## Fr₂AsCl₅ (space group I4mm), neutral V_Cl center (site 1 of 2), 32-site supercell
N12 results
theoretical E_LUMO − E_HOMO: 0.829 eV

## Cu₂CdGeS₂Te₂ (space group C2), Ag_Cd center, 1 in every 4 substituted
PBEsol results
theoretical E_LUMO − E_HOMO: 0.000 eV

## TaRuFeAl (space group F-43m), neutral Fe_Ta center, 32-site supercell
TASK results
remark: doubtful: the moment doesn't fit the electron count, so bands are partly filled on this k-mesh
theoretical E_LUMO − E_HOMO: 0.000 eV

## Sn₄SiGe₃ (space group Pm), neutral Si_Ge center (next to 1 Si and 3 Sn), 32-site supercell
vdW-DF2 results
theoretical E_LUMO − E_HOMO: 0.000 eV

## HgZnSe₂ (space group Pmn2₁), neutral Fᵢ center, 32-site supercell
LDA results
theoretical E_LUMO − E_HOMO: 0.000 eV

## In2AlPSb2 (space group P3m1), neutral Sb vacancy (site 1 of 4), 48-atom cell
r2SCAN results
theoretical E_LUMO − E_HOMO: 0.000 eV

## Y₃NbO₇ (space group C222₁), neutral V_Nb center, 44-site supercell
ωB97X results
theoretical E_LUMO − E_HOMO: 4.832 eV
total spin magnetic moment of the cell: 5 Bohr magnetons
largest local spin magnetic moment μ_spin: 0.892 Bohr magnetons

## Nb2AsP (space group C2), C substituting for P (site 2 of 2), 1 in 9
LDA results
theoretical E_LUMO − E_HOMO: 0.000 eV